Sc3Co2Zn [P4/mmm], (101) surface, 11.8 Å film by DFT-PBEsol → vacuum work function 3.66 eV
Nb4CoIr3 [#6] by DFT-PBEsol → volume per atom 15.4 Å³ per atom
Ba2MgO3 [#15] by MACE-MPA-0 (machine-learned potential) → volume per atom 18.5 Å³ per atom
HgGa4Sb4Se [#8], S substituting for Sb (site 4 of 4), 1 in 12 by DFT-r2SCAN → a-axis length 7.517 Å, cell length b 4.321 Å, c-axis length 17.98 Å, doped-site bond distance d_avg, averaged over the 4 nearest neighbours 2.686 Å, volumetric strain based on volume per atom -0.069 %
PtNi3 [R-3m], (10-10) surface, 6.8 Å film by DFT-r2SCAN → surface energy per unit area 2.07 J m⁻²
HfPd5In4 [#123] by DFT-r2SCAN → a-axis length 3.329 Å, c-axis length 15.99 Å
Sc3Cu2Zn [P4/mmm] by DFT-r2SCAN → average DOS within approximately ±0.4 eV of the Fermi level 0.704 states/eV per atom
YNbSn [#129], (1 0 0) surface, 6.2 Å film by HISS → calculated bandgap energy 0.00 eV
CoAl2TeO8 [Cmmm] by DFT-PBEsol → lowest zone-center optical phonon frequency (negative if imaginary) 148.9 cm⁻¹
ordered Mg0.5Hg0.25Zn0.25S [#156], (11-20) surface, 4.0 Å film by PBEsol+D3(BJ) (remark: doubtful: it includes the strain energy of another functional's geometry) → surface energy per unit area 0.60 J m⁻²
MgNbPt2 [P4/mmm], (110) surface, 4.0 Å film by DFT-HSE06 → average DOS within approximately ±0.2 eV of the Fermi level 0.567 states/eV per atom
Au4Cu5Zn [C2/m], (100) surface, 13.4 Å film by HSEsol → calculated bandgap energy 0.00 eV